{"compound": "a single Ti adatom at a close-packed step of Ag(100)", "method": "transition-state theory on RPBE with r²SCAN+rVV10's prefactor", "remark": "the same calculation in r2SCAN+rVV10 missed its lab check on barriers; the adatom is metastable, as it's lower once it enters or rearranges the surface; the prefactor is assumed, and may be tenfold off", "rate per path of descending the step by exchange (25 °C) [s⁻¹]": 7.5e+09, "rate per path of descending the step by exchange (100 °C) [s⁻¹]": 2.7e+10, "rate per path of descending the step by exchange (250 °C) [s⁻¹]": 1.1e+11}